Computed values

According to DFT-PBEsol, LuLiH2F2 in R3m (at 8 GPa) has a volume of 10.1 Å³/atom.
At the DFT-r2SCAN level, Th2Si in I4/mcm shows a density of 9.986 g/cm³, a mean distance to the nearest neighbour of 3.092 Å, a lattice constant a of 7.388 Å, a lattice constant c of 5.997 Å and a mean distance from the Si site to its 10 nearest neighbours of 3.110 Å.
According to PBE+rVV10L, AgCuO2 in No. 12 ((001) in-plane biaxial strain of -3%, no out-of-plane cell relaxation) has a density of states within about 0.2 eV of the Fermi level of 0.324 states/eV per atom, a mean Fermi velocity of 2.267 10⁵ m/s, an energy relative to the unstrained cell of 15.42 meV/atom and a mean in-plane stress, positive in tension of -6.864 GPa.
According to PBE+D3(BJ), AuO2 in No. 63 (-0.8% axial strain in the [100] direction) has a volume of 13.9 Å³/atom.
According to PET-OMAD-S (machine-learned potential), a sheet of ZrPtS2Se2 (+4.5% uniaxial strain along a shortest lattice vector) has an energy relative to the unstrained cell of 15.22 meV/atom and a uniaxial stress, positive in tension of 3.060 N/m.
At the PET-OMAD-S (machine-learned potential) level, zinc-blende GaBi in F-43m (at 4 GPa) (remark: without LO-TO splitting) shows a highest zone-center phonon of 197 cm-1.
According to rev-vdW-DF2, CoCuAl5 in No. 8 has a density of states within about 0.2 eV of the Fermi level of 0.355 states/eV per atom.
At the PBE+D3(BJ) level, Ga3Al3As5Sb in No. 8 (-1% (001) biaxial strain) shows a hole mass (harmonic mean over directions) of 0.155 m_e, an energy relative to the unstrained cell of 2.323 meV/atom and a mean in-plane stress, positive in tension of -1.573 GPa.